CaBi2SnI4 (calcium bismuth tin iodide) in P-3m1 by r2SCAN+rVV10 → formation energy per atom -0.9 eV/atom
Zn3MoN4 in Pmn21 by r2SCAN → formation energy per atom -0.4 eV/atom
Hf2Au2GaAl in P-4m2 by HSE06 → formation energy per atom -0.6 eV/atom
Sr-Ni-Sn compound SrNiSn4 in Cmcm by r2SCAN → formation energy per atom -0.3 eV/atom
LaRhAlSi (lanthanum rhodium aluminum silicide) in Cmcm by r2SCAN → formation energy per atom -0.9 eV/atom
scandium oxysulfide in P63/mmc by rev-vdW-DF2 → formation energy per atom -3.2 eV/atom; vs experimental value: formation enthalpy = -1828 kJ/mol (hexagonal, 298 K)
Ca2Mg2WSb2O12 in C2/m by r2SCAN → formation energy per atom -2.5 eV/atom
K2LiAlAs2 (potassium lithium aluminum arsenide) in Pmmn by r2SCAN+rVV10 → formation energy per atom -0.7 eV/atom
Sr3Co4Ge4 (strontium cobalt germanide) in I-43m by r2SCAN → formation energy per atom -0.3 eV/atom
KGa2 in Imma by r2SCAN → formation energy per atom -0.1 eV/atom
CaGeN in P4/nmm by r2SCAN+rVV10 → formation energy per atom -0.8 eV/atom
HgSn2 in I4/mmm by r2SCAN+rVV10 → formation energy per atom 0.2 eV/atom
YTiO3Cl in P4/nmm by r2SCAN → formation energy per atom -3.2 eV/atom
YCo2H6 (yttrium cobalt hydride) in Fm-3m by PBEsol → formation energy per atom -0.3 eV/atom
ScCuSi (scandium copper silicide) in P63/mmc by r2SCAN → formation energy per atom -0.7 eV/atom
YCu2Sn2 in P4/nmm by r2SCAN → formation energy per atom -0.4 eV/atom